Simulation summary

* amorphous In51Zn49 oxide: r2SCAN+rVV10 (remark: a learned potential made the glass; this method failed its lab check; its conductivities tend to be low) thermal conductivity at 300 K from Allen-Feldman theory 0.761 W/m-K, thermal diffusivity D at T = 300 K 0.298 mm²/s
* amorphous Ge26Te40Se34: r2SCAN+rVV10 (remark: a learned potential made the glass; this method failed its lab check; its conductivities tend to be low) thermal conductivity at 300 K from Allen-Feldman theory 0.124 W/m-K, thermal diffusivity D at T = 300 K 0.104 mm²/s
* amorphous Bi39Ta37Zr24 oxide: r2SCAN+rVV10 (remark: a learned potential made the glass; this method failed its lab check; its conductivities tend to be low) thermal conductivity at 300 K from Allen-Feldman theory 0.660 W/m-K, thermal diffusivity D at T = 300 K 0.295 mm²/s
* zinc indium oxide glass (Zn₀.₇In₀.₃O₁.₁₅): r2SCAN+rVV10 (remark: a learned potential made the glass; this method failed its lab check; its conductivities tend to be low) thermal conductivity at 300 K from Allen-Feldman theory 0.775 W/m-K, thermal diffusivity D at T = 300 K 0.292 mm²/s
* aluminum hafnium silicon oxynitride glass (Al₀.₇Hf₀.₂₂Si₀.₀₈O₀.₉₃₁N₀.₄₇₉): r2SCAN+rVV10 (remark: a learned potential made the glass; this method failed its lab check; its conductivities tend to be low) thermal conductivity at 300 K from Allen-Feldman theory 1.03 W/m-K, thermal diffusivity D at T = 300 K 0.430 mm²/s
* amorphous Si62Ca38 oxide: r2SCAN+rVV10 (remark: a learned potential made the glass; this method failed its lab check; its conductivities tend to be low) thermal conductivity at 300 K from Allen-Feldman theory 0.807 W/m-K, thermal diffusivity D at T = 300 K 0.408 mm²/s
* amorphous Si70Ca24Ba6 oxynitride with 68% N: r2SCAN+rVV10 (remark: a learned potential made the glass; this method failed its lab check; its conductivities tend to be low) thermal conductivity at 300 K from Allen-Feldman theory 0.948 W/m-K, thermal diffusivity D at T = 300 K 0.475 mm²/s
* silicon-nitrogen glass (48 at.% Si and 52 at.% N, 2.686 g/cm3): r2SCAN+rVV10 (remark: a learned potential made the glass; this method failed its lab check; its conductivities tend to be low) thermal conductivity at 300 K from Allen-Feldman theory 1.21 W/m-K, thermal diffusivity D at T = 300 K 0.635 mm²/s
* Ge–As–Te–Se glass (25 at.% Ge, 14 at.% As, 6 at.% Te and 55 at.% Se): r2SCAN+rVV10 (remark: a learned potential made the glass; this method failed its lab check; its conductivities tend to be low) thermal conductivity at 300 K from Allen-Feldman theory 0.151 W/m-K, thermal diffusivity D at T = 300 K 0.115 mm²/s
* Ge–Te glass (27 at.% Ge and 73 at.% Te): r2SCAN+rVV10 (remark: a learned potential made the glass; this method failed its lab check; its conductivities tend to be low) thermal conductivity at 300 K from Allen-Feldman theory 0.127 W/m-K, thermal diffusivity D at T = 300 K 0.111 mm²/s
* Al₀.₇₃Ta₀.₂₇Ox glass: r2SCAN+rVV10 (remark: a learned potential made the glass; this method failed its lab check; its conductivities tend to be low) thermal conductivity at 300 K from Allen-Feldman theory 0.994 W/m-K, thermal diffusivity D at T = 300 K 0.415 mm²/s
* amorphous Si63Ca14Zn12Zr11 oxide: r2SCAN+rVV10 (remark: a learned potential made the glass; this method failed its lab check; its conductivities tend to be low) thermal conductivity at 300 K from Allen-Feldman theory 0.738 W/m-K, thermal diffusivity D at T = 300 K 0.384 mm²/s